Calculated properties

Task: estimate the DFT-LDA result for an isolated sheet of VSe₂ (space group P3̄m1) (layer number N = 1).
Answer: electronic density of states near the Fermi level (within about 0.2 eV) 0.867 states/eV per atom

Task: estimate the DFT-LDA result for omega-Hf.
Answer: electronic density of states near the Fermi level (within about 0.2 eV) 0.802 states/eV per atom and Fermi velocity averaged over the Fermi surface 3.794 10⁵ m/s

Task: estimate the DFT (PBE) result for AlTi (space group P6̄m2).
Answer: electronic density of states near the Fermi level (within about 0.2 eV) 1.208 states/eV per atom and Fermi velocity averaged over the Fermi surface 3.007 10⁵ m/s

Task: estimate the DFT-LDA result for a (010)-oriented β-ZrSi surface (space group Cmcm) (19.8 Å thick).
Answer: electronic density of states near the Fermi level (within about 0.2 eV) 0.584 states/eV per atom

Q: What does DFT (PBE) give for a (100)-oriented Ni₂ScSi₂ surface (space group I4/mmm) (5.7 Å thick)?
A: The electronic density of states near the Fermi level (within about 0.2 eV) is 0.740 states/eV per atom.

Task: estimate the DFT (PBEsol) result for a (110)-oriented IrLaP surface (space group I4₁md) (5.8 Å thick).
Answer: electronic density of states near the Fermi level (within about 0.2 eV) 0.483 states/eV per atom

Q: What does DFT (PBEsol) give for Zr₂HfCN₂ (space group Imm2)?
A: The electronic density of states near the Fermi level (within about 0.2 eV) is 0.278 states/eV per atom.

Q: What does DFT-LDA give for the (010) surface of PdAuIn4Sb4 (space group C222) (11.8 Å film) (remark: doubtful)?
A: The electronic density of states near the Fermi level (within about 0.2 eV) is 0.437 states/eV per atom.

Q: What does DFT-LDA give for a (110)-oriented NiPd₂Co surface (space group Pmmm) (8.5 Å thick)?
A: The electronic density of states near the Fermi level (within about 0.2 eV) is 1.476 states/eV per atom, the DOS spin polarization near EF is -69.70 % and the largest local magnetic moment (spin contribution) is 1.922 Bohr magnetons.

Task: estimate the DFT (PBE) result for the (001) surface of Ni2GeSi (space group P21) (4.6 Å film).
Answer: electronic density of states near the Fermi level (within about 0.2 eV) 0.422 states/eV per atom

Q: What does r2SCAN meta-GGA give for a (112̄0)-oriented θ-TaN surface (space group P6̄m2) (5.9 Å thick)?
A: The electronic density of states near the Fermi level (within about 0.2 eV) is 0.539 states/eV per atom.

Task: estimate the WC result for a (0001)-oriented Co₂Mn surface (space group P3̄m1) (11.8 Å thick) (remark: doubtful).
Answer: electronic density of states near the Fermi level (within about 0.2 eV) 1.581 states/eV per atom

Task: estimate the DFT (PBE) result for a (112̄0)-oriented Cr₃Te₂Se surface (space group P6̄m2) (3.8 Å thick).
Answer: electronic density of states near the Fermi level (within about 0.2 eV) 0.315 states/eV per atom, DOS spin polarization near EF 86.39 % and largest local magnetic moment (spin contribution) 4.296 Bohr magnetons

Q: What does BLYP give for a thin film exposing the (111) face of Au (≈12 Å thick, Au → Ni substitution at the outermost Au sites)?
A: The electronic density of states near the Fermi level (within about 0.2 eV) is 1.670 states/eV per atom, the DOS spin polarization near EF is -78.26 % and the largest local magnetic moment (spin contribution) is 0.554 Bohr magnetons.

Q: What does DFT (PBEsol) give for the (110) surface of AlCu (space group P4/mmm) (11.8 Å film)?
A: The electronic density of states near the Fermi level (within about 0.2 eV) is 0.344 states/eV per atom.

Q: What does PBE+D3 give for a (100)-oriented InGa₂AsSb₂ surface (space group I4̄m2) (11.0 Å thick)?
A: The electronic density of states near the Fermi level (within about 0.2 eV) is 0.383 states/eV per atom.

Task: estimate the DFT-LDA result for an isolated sheet of PtTe (space group R3̄m) (2L).
Answer: electronic density of states near the Fermi level (within about 0.2 eV) 0.472 states/eV per atom

Task: estimate the r2SCAN meta-GGA result for RhLaSi₃ (space group I4mm).
Answer: electronic density of states near the Fermi level (within about 0.2 eV) 0.334 states/eV per atom

Q: What does r2SCAN meta-GGA give for a (100)-oriented Cu₅Pt surface (space group C2/m) (20.9 Å thick)?
A: The electronic density of states near the Fermi level (within about 0.2 eV) is 0.321 states/eV per atom.

Q: What does DFT (PBEsol) give for a (101̄0)-oriented TaZr₂C₃ surface (space group P3̄m1) (8.4 Å thick)?
A: The electronic density of states near the Fermi level (within about 0.2 eV) is 0.398 states/eV per atom.

Task: estimate the DFT (PBEsol) result for a (100)-oriented Ag₂GeO₃ surface (space group Pmmn) (4.6 Å thick).
Answer: electronic density of states near the Fermi level (within about 0.2 eV) 0.459 states/eV per atom

Task: estimate the r²SCAN+rVV10 result for an isolated sheet of TaZr₃Se₈ (space group P2/m) (2L).
Answer: electronic density of states near the Fermi level (within about 0.2 eV) 0.285 states/eV per atom

Task: estimate the DFT (PBEsol) result for a (110)-oriented NiFe₂Ru surface (space group P4/mmm) (4.2 Å thick).
Answer: electronic density of states near the Fermi level (within about 0.2 eV) 1.429 states/eV per atom, DOS spin polarization near EF -15.30 % and largest local magnetic moment (spin contribution) 2.620 Bohr magnetons

Q: What does WC give for Ag2CuSn (space group Pmn21)?
A: The electronic density of states near the Fermi level (within about 0.2 eV) is 0.270 states/eV per atom.

Q: What does r²SCAN+rVV10 give for a (010)-oriented TiSi surface (space group Cmmm) (4.1 Å thick)?
A: The electronic density of states near the Fermi level (within about 0.2 eV) is 0.414 states/eV per atom.

Q: What does DFT (PBE) give for a thin film exposing the (112̄0) face of NbN (≈9 Å thick, Nb → Zr substitution at the outermost Nb sites)?
A: The electronic density of states near the Fermi level (within about 0.2 eV) is 0.539 states/eV per atom.

Task: estimate the DFT (PBEsol) result for the (0001) surface of Rh3Al (space group P63/mmc) (4.3 Å film) (remark: doubtful).
Answer: electronic density of states near the Fermi level (within about 0.2 eV) 1.692 states/eV per atom

Task: estimate the DFT (PBEsol) result for a (010)-oriented Co₂VTiSi₂ surface (space group P2₁/m) (5.5 Å thick).
Answer: electronic density of states near the Fermi level (within about 0.2 eV) 1.351 states/eV per atom

Task: estimate the DFT-LDA result for a (110)-oriented beta-tin Si surface (space group I4₁/amd) (11.9 Å thick) (remark: doubtful: the k-mesh, or the interpolation on it, may be too coarse).
Answer: electronic density of states near the Fermi level (within about 0.2 eV) 0.428 states/eV per atom

Task: estimate the r2SCAN meta-GGA result for MoNaO₂ (space group R3̄m).
Answer: electronic density of states near the Fermi level (within about 0.2 eV) 0.256 states/eV per atom and Fermi velocity averaged over the Fermi surface 6.533 10⁵ m/s

Task: estimate the vdW-DF-cx result for an isolated sheet of CoSBr (space group Pmmn) (layer number N = 1) (remark: doubtful: differences from other cells or methods may come from unequal k-meshes, smearings or other settings).
Answer: electronic density of states near the Fermi level (within about 0.2 eV) 0.357 states/eV per atom

Q: What does r2SCAN meta-GGA give for a (100)-oriented Ir₂YSi₂ surface (space group I4/mmm) (8.0 Å thick) (remark: doubtful)?
A: The electronic density of states near the Fermi level (within about 0.2 eV) is 0.580 states/eV per atom.